TiSi2 (space group Fddd), freestanding (111) thin film (t = 1.24 nm), a the shortest and c the longest lattice parameter, 20-atomic-layer film, Si-terminated top and bottom by a cut 0.28 Å above the next Si layer, F coverage of 4.4 atoms/nm² as an ordered layer on the top face by PBEsol on rescaled r²SCAN geometries (remark: not checked against measurements; for the clean film: partly reconstructed from the ideal cut) => E_ads per F atom (vs. ½ F2, negative = exothermic, ZPE excluded) -3.96 eV